First-principles data

[DFT-PBEsol] GaSe, freestanding sheet: electron affinity χ = 3.77 eV
[PBE0@PBE] ZrS2, freestanding sheet, +1.5% uniaxial strain along the shortest lattice vector, other dimensions fixed: electron affinity χ = 4.44 eV
[DFT-r2SCAN] ordered GeS0.5Se0.5, freestanding sheet, both in-plane lattice constants changed by +2.4%: electron affinity χ = 3.41 eV
[DFT-PBEsol] GeO, freestanding sheet, using the NiO cell parameters: electron affinity χ = 3.64 eV
[DFT-PBE] KI, freestanding sheet: electron affinity χ = 1.77 eV
[DFT (LDA)] Mn2AsPS6, freestanding sheet, both in-plane lattice constants changed by +3%: electron affinity χ = 5.46 eV
[RPBE] LaOBiS2, freestanding sheet: electron affinity χ = 4.21 eV
[HSE06@PBE] ordered SnS1.5Se0.5, freestanding sheet (remark: doubtful): electron affinity χ = 5.12 eV
[optB88-vdW] PbSe, freestanding sheet: electron affinity χ = 3.32 eV
[RPBE] Hg3AsSe4I, sheet (remark: doubtful): electron affinity χ = 3.68 eV
[DFT-PBEsol] SnSe2, freestanding sheet: electron affinity χ = 5.25 eV
[HSE06@PBE] BiSbI6, freestanding sheet: electron affinity χ = 3.61 eV
[DFT-PBE] ordered Hf0.5Ti0.5S2, freestanding sheet: electron affinity χ = 5.64 eV
[DFT-PBEsol] PbSn3O4, freestanding sheet (remark: doubtful): electron affinity χ = 2.07 eV
[HSE06@PBE] MoTe2, sheet, +1.5% uniaxial strain in its plane, at right angles to a shortest lattice vector: electron affinity χ = 3.31 eV
[revTPSS] Bi4Se3Te3, sheet (remark: doubtful): electron affinity χ = 4.64 eV
[HSE06@PBE] GeBiSbS4, freestanding sheet, both in-plane lattice constants changed by +1% (remark: doubtful): electron affinity χ = 4.95 eV
[rSCAN] In3Se2S, freestanding sheet, both in-plane lattice constants changed by +0.5% (remark: doubtful): electron affinity χ = 4.51 eV
[HSEsol] SnBrI, freestanding sheet, using the PbBrI cell parameters (remark: doubtful): electron affinity χ = 3.89 eV
[DFT-PBEsol] MoW3S2Se6, sheet (remark: doubtful): electron affinity χ = 3.87 eV
[DFT-PBEsol] PbO, sheet, +0.5% uniaxial strain along a shortest lattice vector: electron affinity χ = 2.19 eV
[WC] ordered MoSe0.5Te1.5, freestanding sheet, uniaxial ε = +0.5% along the shortest lattice translation (remark: doubtful): electron affinity χ = 3.99 eV
[DFT-PBEsol] GeSnSe4, sheet: electron affinity χ = 5.52 eV
[PBE0@PBE] Al4TeSe2S, freestanding sheet (remark: doubtful): electron affinity χ = 3.24 eV